Computed values

unsupported (110) slab of rutile TiO2 (space group P42/mnm) containing 4 cation layers, under +2% biaxial strain, clean surfaces / r²SCAN+rVV10 (remark: not checked against measurements) / in-plane stress along the cell's 3.01 Å edge (of the equally strained bulk crystal, positive if tensile) 11.43 GPa / in-plane stress perpendicular to the cell's 3.01 Å edge (of the equally strained bulk crystal, positive if tensile) 11.90 GPa / in-plane shear stress magnitude along the cell's 3.01 Å edge (of the equally strained bulk crystal) 0.03 GPa / surface stress along the cell's 3.01 Å edge (positive if tensile) 0.54 N/m / surface stress perpendicular to the cell's 3.01 Å edge (positive if tensile) -0.65 N/m / magnitude of the shear surface stress along the cell's 3.01 Å edge 0.01 N/m